Simulation summary

ordered Sc0.5In0.5N in P4/mmm; PBE (remark: doubtful); direction-averaged hole mass m_h (harmonic mean): 0.536 m0
Sn2SbI in P-6m2; r²SCAN; theoretical band-gap energy: 0.0 eV
ordered MgGe0.5Si0.5O3 in Cc; PBE+D3(BJ) (remark: doubtful: it includes the strain energy of another functional's geometry); heat of formation: -2.4 eV atom⁻¹
ordered In0.25Ga0.75P in R3m; LDA; atomic volume: 21 Å³ per atom
CoCuAl4 in P4/mmm; r²SCAN; atomic volume: 15 Å³ per atom
SnPt2S2Te3Se, freestanding sheet, ε = +2.4% along the shortest lattice translation, zero transverse strain; r²SCAN+rVV10 (remark: doubtful); direction-averaged hole mass m_h (harmonic mean): 0.864 m0
ordered In0.5Al0.5P0.5As0.5 in R3m, biaxially strained by +3% in the (0001) plane, cell otherwise fixed; PBEsol; E_strain: 20.81 meV per atom; average in-plane normal stress (+ tensile, − compressive): 4.326 GPa
HfCl4 in P2/c, ε = -3% along [001], all other strain components zero; optB88-vdW; electron effective mass: 2.24 m0